Computed values

compound	symmetry	case	method	plasma energy of the free electrons [eV]
Ga$_{2}$ZnLa$_{3}$	P$\bar{3}$m1	-	r2SCAN, from the optical spectrum	2.92
Pd$_{3}$Li$_{4}$	I4/mmm	wavelength: 2480, thickness: 10	r2SCAN, from the optical spectrum	6.71
V3Rh5	Amm2	-	r2SCAN, from the optical spectrum	3.51
D019 InNi$_{3}$	-	-	r2SCAN, from the optical spectrum	2.80
WC-type MoN	P-6m2	-	r2SCAN, from the optical spectrum	7.80
Al$_{2}$CuMn	I4/mmm	-	r2SCAN, from the optical spectrum	3.97
A15 Nb3Si	Pm-3n	-	r2SCAN, from the optical spectrum	4.00
Sc$_{4}$ZnN$_{3}$	P6$_{3}$/mmc	-	r2SCAN, from the optical spectrum	3.05
BiLa$_{2}$Te	I4$_{1}$/amd	-	r2SCAN+rVV10, from the optical spectrum	3.75
Ni$_{2}$SrSi	Pmmn	-	r2SCAN+rVV10, from the optical spectrum	4.07
AlZnEr	P6$_{3}$/mmc	-	r2SCAN, from the optical spectrum	4.78
Zr5Si4	P41212	-	r2SCAN, from the optical spectrum	2.17
La2GeSi2	Cmcm	-	r2SCAN, from the optical spectrum	3.36
GaCoHf$_{4}$	P4/mcc	-	r2SCAN, from the optical spectrum	2.81
Cu5Sn2Te7	C2	-	r2SCAN+rVV10, from the optical spectrum	2.37
Pd3Bi2S2	I213	-	r2SCAN, from the optical spectrum	3.38
Sr4NiZn3	Pmm2	-	r2SCAN, from the optical spectrum	3.53
Er$_{2}$TeSe	R$\bar{3}$m	-	r2SCAN+rVV10, from the optical spectrum	3.38
VNb$_{2}$TaTe$_{8}$	P$\bar{3}$m1	-	r2SCAN, from the optical spectrum	3.02
Al$_{2}$Co$_{3}$Si	P$\bar{3}$m1	-	r2SCAN, from the optical spectrum	5.49
Zn$_{3}$AgY$_{4}$	R$\bar{3}$m	-	r2SCAN+rVV10, from the optical spectrum	3.58
AlMnHo	Imma	-	r2SCAN, from the optical spectrum	3.75
ErMnSi	Pnma	-	r2SCAN, from the optical spectrum	1.96
Hf2Se	P63/mmc	-	r2SCAN+rVV10, from the optical spectrum	2.29